{"compound": "low-cristobalite SiO₂ (101) facet terminated by single silanols at 4.9/nm²", "system": "C atom (in C6H20InN3; bonded to 3 H and N; 1.5 Å above the adsorbate-free surface's top heavy atom; one of 5 alike) of reacted In(NMe2)3 (turned into C6H20InN3 (with H2 from the slab, on O)), adsorbed at an areal density of 0.61/nm²", "method": "r²SCAN ΔSCF on r²SCAN+rVV10 geometries", "remark": "its lab check passed, but had no case like this; other products may be lower", "C 1s core-electron binding energy (CEBE) from the adsorbate-free substrate's vacuum level on a scale anchored to one measured line [eV]": 292.08}